RPBE run on Ga at the fcc Al Σ5 (310)[001] symmetric tilt GB, 1 solute atom per 1.01 nm² (remark: the same calculation in r2SCAN missed its lab check) finished: impurity segregation energy from substitutional solution in bulk aluminum, energetically most favourable site (negative if bound) = -0.17 eV